{"compound": "amorphous InGaZnO_x (In/Ga/Zn molar ratio 2/3/1)", "system": "O atom (bonded to 2 In and 1 Ga; 3.34 Å from the defect) at interstitial H (charge -1; as H on metal; nearest metals Zn at 1.6 Å, Zn at 1.8 Å, In at 2.6 Å, Ga at 3.1 Å and Ga at 3.4 Å)", "method": "r2SCAN meta-GGA", "remark": "such values missed their lab check; a learned potential made the glass; usually not the lowest form at this charge; includes a lasting rearrangement of the glass", "¹⁷O C_Q [MHz]": 5.86, "EFG tensor asymmetry": 0.70}
{"compound": "GaP(110), otherwise clean", "system": "reaction CH3* + H* → CH4(g) (recombinative desorption) at two bonded surface atoms (Ga-CH3 and P-H), simulation box cross-sectional area: 1.25 nm2", "method": "transition-state theory on r²SCAN+rVV10", "remark": "this method missed its lab check on barriers; a higher saddle may lie on the way", "log₁₀[k(400 °C)/s⁻¹] for the barrier-crossing step": -0.3, "log₁₀[k(550 °C)/s⁻¹] for the barrier-crossing step": 2.1, "log₁₀[k(700 °C)/s⁻¹] for the barrier-crossing step": 3.7}
{"compound": "anatase (titanium(IV) oxide)", "system": "complex of a N dopant on an O site and a N dopant on an O site, charge +1, spin 1/2, about Cs symmetry, nucleus: O with 3 Ti at 1.84 to 1.95 Å, 2.63 Å from the atom with the most spin", "method": "r²SCAN on HSE06 geometries", "remark": "this charge is never the stable one; in a test radical the isotropic part was over 25% off the all-electron value", "isotropic ¹⁷O hyperfine constant A_iso [MHz]": -0.63, "uniaxial hyperfine constant b of the oxygen-17 nucleus (A∥ = a + 2b) [MHz]": -1.32}
{"compound": "pristine Pd(111)", "system": "surface Pd atom (bonded to 9 Pd, and to C and Mo of the adsorbate; 0.1 Å above the adsorbate-free surface's top heavy atom) beside intact adsorbed Mo(CO)6, adsorption density 0.95 nm⁻²", "method": "RPBE ΔSCF on r²SCAN+rVV10 geometries", "remark": "its lab check passed, but had no case like this; at best metastable, as a reacted form is lower", "BE(Pd 3d5/2) relative to the Fermi edge with single-line experimental calibration [eV]": 335.72, "Pd 3d5/2 binding energy shift relative to the substrate peak [eV]": 0.63}
{"compound": "alpha-aluminum(III) oxide", "system": "Bi dopant on an Al site, charge +1, spin 1/2, about C3 symmetry, nucleus: O with 3 Al at 1.84 to 1.98 Å and 1 Bi at 2.08 Å, 2.08 Å from the atom with the most spin, mean of 3 alike", "method": "HSE06 hybrid DFT", "isotropic ¹⁷O hyperfine constant A_iso [MHz]": -72.1, "uniaxial hyperfine constant b of the oxygen-17 nucleus (A∥ = a + 2b) [MHz]": -32.0, "integrated spin magnetization in the atom's Voronoi volume [electrons]": 0.174, "s-orbital spin population in the atom's PAW sphere [electrons]": 0.009, "p-orbital spin population in the atom's PAW sphere [electrons]": 0.156}
{"compound": "A-lanthanum sesquioxide", "system": "complex of a Zr dopant on a La site and interstitial O, q = +1, O site (6 × La, 2.73 Å)", "method": "r2SCAN meta-GGA", "O Bader charge (one atom, 3.8 Å from the defect center) [e]": -1.36, "O Bader charge (one atom, 4.5 Å from the defect center) [e]": -1.37, "La Bader charge (one atom, 4.5 Å from the defect center) [e]": 2.09}
{"compound": "bare Co(0001)", "system": "Cl atom (in Cl3Si; bonded to Si, and to Co of the surface; one of 2 alike) of the adsorbed product of the step SiCl4 → SiCl3* + Cl*, coverage 1.19 per nm²", "method": "PBEsol ΔSCF on r²SCAN+rVV10 geometries", "remark": "not checked against measurements; the product may have lower forms", "BE(Cl 2p3/2) + Φ(adsorbate-free surface) − BE(Cl 2p3/2, Cl bonded to Si in SiCl4 gas) [eV]": -2.65}
{"compound": "amorphous indium gallium oxide (In:Ga = 1:2 in atomic ratio) with interstitial chlorine", "system": "mean across sites", "method": "HSE06 hybrid DFT", "remark": "a learned potential made the glass; not checked against measurements; a lower hop is often missed; one hop doesn't show how mobile it is", "minimum Cl jump barrier, charge state -1 [eV]": 1.47}
{"compound": "the reactant complex of the gas-phase protolysis Cu(dmap)2 + N2H4 → Cu(NH2NH)(dmap) + Hdmap", "system": "doublet; Hdmap: 1-dimethylamino-2-propanol, dmap: 1-dimethylamino-2-propoxide", "method": "r²SCAN-D4//ωB97X-D3(BJ)", "remark": "not checked against measurements", "relative enthalpy ΔH at 298 K (isolated reactants taken as zero) [kJ mol⁻¹]": -44.6}
{"compound": "amorphous InGaZnO_x (In/Ga/Zn molar ratio 3/2/1)", "system": "Zn atom (bonded to 5 O at 1.90 to 2.18 Å), pristine structure from quench run 8", "method": "r²SCAN with semicore states", "remark": "such values missed their lab check; a learned potential made the glass", "nuclear quadrupole coupling constant C_Q of ⁶⁷Zn [MHz]": 8.6}
{"compound": "reaction Mo(CH2CHCH2)Cp(CO)2* → Mo(cyclo[CCHCHCHCH])(CH2CHCH2)(CO)2* + H* on Mo(321) precovered with 1.8 (Cp) per nm²", "system": "slab area 1.67 × 10⁻¹⁴ cm² per cell", "method": "rev-vdW-DF2", "remark": "this method missed its lab check on clean surfaces' barriers; the clean surface was searched harder than the layer", "transition-state energy relative to that on the clean surface, both referenced to the gas phase [eV]": 0.56}
{"compound": "S at the Σ11 (113)[1-10] symmetric tilt grain boundary in fcc Au", "system": "one solute atom per 0.71 nm²", "method": "RPBE", "remark": "only its sign in r2SCAN was checked against measurements", "Rice-Wang change in cleavage work per impurity atom (negative when embrittling), impurity at its minimum-energy site on either cleaved surface [eV]": -1.53}
{"compound": "aqueous [Hg(C3H2O4)(OH)(H2O)2]⁻", "system": "seesaw, singlet, ligand bound by 1 carboxyl O; ligand, in any protonation state: malonate", "method": "B3LYP-D4/C-PCM with 12 explicit outer waters", "remark": "a structure keeps a stray imaginary mode", "average Hg–O(carboxyl) bond length [Å]": 2.073, "average Hg–OH bond length [Å]": 2.033, "average mercury–water bond length [Å]": 2.718, "no. of H-bonds donated to outer H₂O": 3, "number of H-bonds accepted from outer-shell waters": 7}
{"compound": "densified amorphous SiO2", "system": "reaction Si-O + H2 → Si-H + H-O of one molecule with one Si-O bond, at one 1.65 Å bond picked for a low product, with the attacked Si bonded to 4 O, and the leaving O to 2 Si at an angle of 124° to the bond", "method": "r²SCAN+rVV10", "remark": "the glass is a bond-switching model", "change in zero-point energy on forming the prereaction complex from the gas-phase molecule and the empty glass [eV]": 0.13, "zero-point correction to ETS, with the free gas and the empty glass as reference [eV]": 0.13, "zero-point contribution to the energy of reaction (referenced to the isolated molecule and pristine glass) [eV]": 0.27}
{"compound": "β-Si3N4", "space_group": "P63/m", "system": "Tc on Si's site, charge +2, spin 1/2, about Cs symmetry, nucleus: Si with 4 N at 1.71 to 1.78 Å, 3.05 Å from the atom with the most spin", "method": "r²SCAN on HSE06 geometries", "integrated spin magnetization in the atom's Voronoi volume [electrons]": 0.011}
{"compound": "GaN (10-10) face with all top gallium sites singly occupied by NH2 and all top nitrogen sites singly occupied by hydrogen", "system": "Cl atom (bonded to Mo; Cl-Mo 2.32 Å) of intact adsorbed MoO2Cl2, adsorption density 1.01 nm⁻²", "method": "r²SCAN+rVV10", "height h above the top non-H atom of the adsorbate-free slab [Å]": 3.0}
{"compound": "amorphous InGaZnO_x (In/Ga/Zn molar ratio 1/1/2)", "system": "O atom (bonded to 1 In, 1 Ga and 1 Zn; to 1 In, 1 Ga and 2 Zn without the defect; 1.48 Å from the defect) at interstitial H (charge -1; as a hydroxyl; nearest metals Ga at 2.3 Å, Ga at 2.4 Å, In at 2.8 Å, In at 2.8 Å and Zn at 2.9 Å)", "method": "LAK on r²SCAN geometries", "remark": "such values missed their lab check; a learned potential made the glass; it may ionize in a larger cell; metals trap two of the electrons, and in HSE06 such forms are almost never as stable as charge +1; includes a lasting rearrangement of the glass", "¹⁷O C_Q [MHz]": -3.55}
{"compound": "splitting of chemisorbed Ti(CH3)Cl3 into adsorbed Ti(CH3)Cl2 and a chlorine adatom on Al-terminated Al3Ti(110)", "method": "harmonic transition-state theory on rev-vdW-DF2", "remark": "this method missed its lab check on barriers", "log₁₀ of the forward rate constant kf (s⁻¹) at 200 °C": 7.7, "log₁₀ of the forward rate constant kf (s⁻¹) at 300 °C": 8.7, "log₁₀ of the forward rate constant kf (s⁻¹) at 400 °C": 9.5, "log10 of the reverse rate constant in s⁻¹ at 300 °C, per site at unit coverages": 11.3, "log10 of the reaction probability per incident gas molecule at 300 °C": 0.0}
{"compound": "Sn at the coincidence-site interface formed by Ru(0001) and 3C-SiC(111) with Si termination", "system": "0.76 nm² of interface per solute atom, surface cell ratio 4:3, relative rotation 30°, residual SiC strain 1.4% / 1.4%", "method": "r2SCAN meta-GGA", "remark": "not checked against measurements; an idealized interface, with no sites tried inside the SiC", "fracture-surface segregation energy of a solute in Ru, from a bulk substitutional site to the Ru fracture surface, negative if bound [eV]": -2.47}
{"compound": "HfC (hafnium(IV) carbide)", "space_group": "#225", "system": "Ni interstitial", "method": "optB86b-vdW on r²SCAN geometries", "remark": "not checked against measurements", "E_sol(Ni) vs. bulk Ni [eV]": 4.98}
{"compound": "a-InGaZnO4 with 6.9 surface OH sites per nm²", "system": "gain peak (mostly the antisymmetric deformation of CH3 bonded to C) in the infrared difference spectrum (after less before, reacting groups only, field normal to the surface, 20 cm-1 line width) of the step O-H* + Si(OEt)4 → O-Si(OEt)3* + EtOH, computational cell 1.2 nm² in area", "method": "r²SCAN+rVV10", "remark": "not checked against measurements; one small patch, and a learned potential made the glass; the product may have lower forms", "IR intensity gain per cell, expressed as a single line of equal peak height [km/mol]": 5.1}
{"compound": "amorphous gallium-zinc oxide (1:1 Ga:Zn)", "system": "O atom (bonded to 1 Ga and 3 Zn; 2.54 Å from the defect) at interstitial H (charge -1; as H on metal; nearest metals Zn at 1.6 Å, Ga at 1.8 Å, Zn at 2.4 Å, Ga at 3.0 Å and Zn at 3.1 Å)", "method": "LAK on r²SCAN geometries", "remark": "such values missed their lab check; a learned potential made the glass; usually not the lowest form at this charge", "¹⁷O C_Q [MHz]": -2.13}
{"compound": "reaction Al(CH3CH(CH2)CH3)2Cl* → Al(CH3CH(CH2)CH3)Cl* + CH3CH(CH2)CH3* on Al-terminated D023-ZrAl3(110)", "method": "r²SCAN+rVV10//rev-vdW-DF2", "remark": "this method puts whole depositions too far uphill", "ΔE of reaction with adsorbates at infinite separation [eV]": -0.15}
{"compound": "luzonite-type Ga0.75Al0.25As", "system": "Bi dopant on a Ga site, alloy with an ordered atomic arrangement", "method": "HSE06 hybrid DFT", "remark": "spin-orbit coupling matters here, and is left out", "E(2+/+) - E_VBM [eV]": 0.38, "E_CBM - E(2+/+) [eV]": 1.29, "E(+/0) - E_VBM [eV]": 0.85, "E_CBM - E(+/0) [eV]": 0.82}
{"compound": "Ta dopant at the coincidence-site-lattice interface between Cu(111) and two stacked graphene sheets", "system": "0.66 nm² per solute atom, 12:13 coincidence of surface unit cells, 16.1° in-plane rotation, strain in graphene of -1.5% and -1.5%", "method": "RPBE+D4", "remark": "not checked against measurements; an idealized interface, with no sites tried inside the graphene", "minimum segregation energy over all sites, relative to a substitutional site in bulk Cu (negative if bound) [eV]": -0.19}
{"compound": "scission of Ti(CH3)Cl3* into TiCl3* and CH3* on Si-terminated TiSi2 (111) in the C54 structure, precovered with 17.6 H atoms per nm²", "system": "slab area 1.36 × 10⁻¹⁴ cm² per cell", "method": "harmonic transition-state theory on RPBE//rev-vdW-DF2", "remark": "the layer has a lower arrangement that the search missed; the barrier may be far too high, as the path may not begin at the reactant's lowest pose; the surface itself rearranges; the layer rearranges into a higher form than its reference, and a lower one may exist; the search may have missed a lower arrangement of the layer; may include a further rebuilding of the surface; only an estimate, as no saddle converged; may be too fast, as any rise to the separated fragments isn't counted", "log10 of the unblocked reaction probability per gas-surface encounter at 300 °C (no blocking by the layer)": -23.2}
{"compound": "gaseous N2H4", "system": "name: hydrazine", "method": "binary-encounter-Bethe (BEB) theory on G0W0 levels//ωB97X-D3(BJ)", "remark": "not checked against measurements", "total electron ionization cross section at 100 eV [Å²]": 5.61, "total electron ionization cross section at 200 eV [Å²]": 4.56, "total electron ionization cross section at 500 eV [Å²]": 2.72, "total electron ionization cross section at 1000 eV [Å²]": 1.66}
{"compound": "reaction Ru(acac)2(CO)2* + H* → Ru(acac)(CO)2* + Hacac* on Ru(10-11)", "system": "Hacac: acetylacetone (enol), acac: acetylacetonate", "method": "r²SCAN+rVV10//rev-vdW-DF2", "remark": "the same calculation in rev-vdW-DF2 missed its lab check; the path may rise further; the barrier may be far too high, as the path may not begin at the reactant's lowest pose; only an estimate, as no saddle converged", "activation energy relative to the separately adsorbed reactants [eV]": 1.97}
{"compound": "AlAs", "space_group": "F-43m", "system": "C on As's site at the As core of the 30° Shockley partial, Burgers vector 1/6⟨112⟩, line along ⟨110⟩, glide plane (111), core structure: glide set, with its core atoms paired along the line, one defect per 16.1 Å of line", "method": "HSE06 on r²SCAN geometries", "remark": "the same calculation in r2SCAN missed its lab check in Si; includes the potential of a charged line, which depends on the cell", "Eb to the dislocation (Eb > 0 attractive), EF − E_VBM = 0.68 eV [eV]": 0.63, "Eb to the dislocation (Eb > 0 attractive), EF − E_VBM = 1.34 eV [eV]": 0.63}
{"compound": "Ga on Si's site near the interface of SiO2 on the polar faces of Al0.25Ga0.75N", "system": "6.0 Å into the amorphous SiO2 from interface 1, the metal face, (0001), of Al0.25Ga0.75N against SiO2, at a site bonded to 4 O, Fermi level at the VBM of Al0.25Ga0.75N, against α-Ga and Si", "method": "HISS", "remark": "one site in one model; a hybrid's energy for a metal is a doubtful reference; not checked against measurements", "defect formation energy E_f for q = +1 [eV]": 5.36, "defect formation energy E_f for q = 0 [eV]": 6.07}
{"compound": "zinc-blende cadmium(II) telluride", "system": "complex of a Cl dopant on a Te site and a H interstitial, charge 0, atom: Cl with 3 Cd at 2.62 to 3.22 Å, part of the defect", "method": "r²SCAN ΔSCF", "remark": "such values missed their lab check, which had only other elements", "Cl 2p core-level shift with respect to Cl_Te in the +1 charge state [eV]": -0.75, "initial-state contribution to the Cl 2p core-level shift relative to substitutional Cl on the Te site in charge state +1 [eV]": -0.92, "final-state screening term in ΔEB(Cl 2p) relative to Cl_Te(q = +1) [eV]": 0.17}
{"compound": "MgO", "space_group": "Fm-3m", "system": "Zr on Mg's site, charge 0, spin 1, about D4h symmetry, nucleus: O with 6 Mg at 2.09 to 2.11 Å, 4.71 Å from the atom with the most spin, mean of 8 alike", "method": "PBEsol on HSE06 geometries", "remark": "a mean over unlike nuclei or directions", "isotropic ¹⁷O hyperfine constant A_iso [MHz]": -3.92, "uniaxial hyperfine constant b of the oxygen-17 nucleus (A∥ = a + 2b) [MHz]": -0.13, "¹⁷O CQ [MHz]": 0.15, "integrated spin magnetization in the atom's Voronoi volume [electrons]": 0.002}